* tetragonal Ce4Pd8CuPtGa6 in I-42m, #121: PET-OMat-S (machine-learned potential) V/N 19.0 Å³/atom
* rhombohedral In3Se3S in R-3m, #166: DFT (r2SCAN) electronic density of states near the Fermi level (within about 0.4 eV) 0.324 states/eV per atom, VRH shear modulus G 11.17 GPa, modulus of elasticity (Hill average) 31.37 GPa, mixing enthalpy with respect to Fd-3m In3S4 and Fd-3m In3Se4 4.275 meV/atom, VRH Poisson's ratio 0.405, vL (polycrystal) 3.584 km s⁻¹
* tetragonal HfTe in P4/nmm, #129: HSE06+D3(BJ) (remark: doubtful: it relaxed to a cell whose proportions differ from the given one's by over 8%) electronic density of states near the Fermi level (within about 0.4 eV) 0.323 states/eV per atom
* delafossite cuprous aluminate in R-3m, #166, Pd substitutional on Cu, 1-in-16 replacement: MS1 net spin magnetic moment per cell 1 μ_B, largest on-site spin moment 0.382 μ_B
* RbMg4Sb3 in R-3m, neutral Sb vacancy (8-fold site), 32-atom cell: DFT-PBEsol (remark: doubtful) net spin magnetic moment per cell 1 μ_B
* rhombohedral AuCoS2 in R-3m, #166: PET-OMat-S (machine-learned potential) B0 106 GPa
* tetragonal Sc2PdAu (110) surface in P4/mmm, #123, film 4.7 angstroms in thickness: DFT-PBEsol specific surface energy 1.26 J/m²
* rhombohedral Pd3Se2 in R32, #155, neutral Se monovacancy, supercell size: 45 atoms, chemical potential limit: Pd-rich: PET-OMAD-S (machine-learned potential) formation enthalpy 1.87 eV
* monoclinic Ba2PtPd in P2_1/m, #11: PET-OMat-S (machine-learned potential) B0 35 GPa
* WVO4 in P-421m: DFT-PBEsol formation energy from the elements -2.26 eV atom⁻¹
* monoclinic Zr2Sn3Se10 in C2/m, #12, ultrathin sheet, 1 layer thick: DFT (LDA) electron affinity 5.44 eV
* Pt2In3 in P-3m1, Ir substituting for In (6-fold site), 1 in 18: DFT (LDA) electronic density of states near the Fermi level (within about 0.4 eV) 0.358 states/eV per atom
* trigonal SrRuNiO6 (11-20) surface in P312, #149, film 5.0 angstroms in thickness: DFT (r2SCAN) IP 6.43 eV
* PtPd2Ag6 in C2/m: PET-OMat-S (machine-learned potential) lowest Γ-point phonon frequency excluding acoustic modes (imaginary reported as negative) 61.30 cm-1
* tetragonal BaPt2Al2 (100) surface in P4/nmm, #129, film 4.4 angstroms in thickness: hybrid DFT (HSE06) E_vac − EF 2.99 eV
* triclinic Zn4InGaMg2 in P-1, #2: hybrid DFT (HSE06) calculated band-gap energy 0.00 eV
* monoclinic Sn2PtSe6 in C2/m, #12, ultrathin sheet, N = 2 layers: rVV10 electron affinity 5.10 eV
* rhombohedral Zr3Nb3Pt2 in R32, #155: DFT (LDA) electronic density of states near the Fermi level (within about 0.4 eV) 0.821 states/eV per atom
* Rb2Be8AsP5 in P2/m: DFT-PBEsol calculated band-gap energy 0.45 eV
* monoclinic ZrNbNiP (010) surface in P2_1/m, #11, film 5.3 angstroms in thickness: DFT (r2SCAN) specific surface energy 2.37 J/m²
* Au5Ag2In3 in C2/c: DFT (r2SCAN) lattice parameter a 10.01 Å, b-axis lattice constant 15.17 Å, c lattice constant 5.163 Å, theoretical density 13.12 g/cm^3, mean distance to the closest neighbouring atom 2.817 Å, cell angle beta (conventional cell) 94.04 °
* orthorhombic LaFeAl4 (001) surface in Pmma, #51, film 13.8 angstroms in thickness: hybrid DFT (HSE06) (remark: doubtful: it includes the strain energy of another functional's geometry) specific surface energy 1.25 J/m²
* tetragonal Ni4Au3 in I4/mmm, #139: vdW-DF2 electronic density of states near the Fermi level (within about 0.2 eV) 1.165 states/eV per atom, electron spin polarization in an energy window around EF -67.51 %, largest on-site spin moment 0.484 μ_B
* cubic RhAuCu4 in F-43m, #216, neutral Cu monovacancy, supercell size: 24 atoms: DFT-PBEsol electronic density of states near the Fermi level (within about 0.4 eV) 0.500 states/eV per atom
* orthorhombic Sr3SiCl2 (010) surface in Immm, #71, film 13.2 angstroms in thickness: DFT-PBEsol electron affinity 1.59 eV
* rhombohedral LaIrAl2 in R3m, #160: DFT (r2SCAN) lattice parameter a 4.364 Å, c lattice constant 16.01 Å
* Zr2ZnIn, slab cut parallel to the (100) plane, film thickness ca. 11 Å, Miller indices {110} referred to the underlying tetragonal lattice: optPBE-vdW calculated band-gap energy 0.00 eV
* orthorhombic copper(I) dicyanamide in Cmcm, #63: BEEF-vdW (remark: doubtful: it relaxed to a cell whose proportions differ from the given one's by over 8%) calculated largest energy gap near the Fermi level 2.876 eV, calculated occupied-unoccupied gap 2.876 eV
* triclinic HgZnSeTe in P1, #1, neutral Zn monovacancy (next to 2 Se and 2 Te), 32-atom supercell, elemental reference states: r²SCAN+SOC (remark: doubtful: it includes the strain energy of another functional's geometry) formation enthalpy 2.62 eV
* Ca4Sb2N in I4/mmm: r²SCAN+SOC electronic density of states near the Fermi level (within about 0.2 eV) 0.474 states/eV per atom
* monoclinic AlBiS2 in C2/m, #12, Pb substitutional on Al, 1-in-8 replacement: DFT-PBEsol (remark: doubtful) electronic density of states near the Fermi level (within about 0.4 eV) 0.164 states/eV per atom
* hexagonal NbIr3 (0001) surface in P6_3/mmc, #194, film 8.9 angstroms in thickness: hybrid DFT (HSE06) (remark: doubtful: it includes the strain energy of another functional's geometry) specific surface energy 2.99 J/m²